First-principles data

formula & space group & method & ΔHf [eV atom⁻¹] & expt. \\
\hline
ordered Zn0.5Hg0.5Se0.5Te0.5 & P3m1 & MACE-MPA-0 (machine-learned potential) & -0.38 & - \\
LiBiCrO4 & P4322 & PBE+U & -1.85 & - \\
CuSe & Cmcm & MACE-MPA-0 (machine-learned potential) & -0.15 & formation enthalpy -36.8 kJ/mol, or -0.1907 eV/atom (β, 298 K) \\
Y2Pt2BiSb & R3m & PBEsol & -1.14 & - \\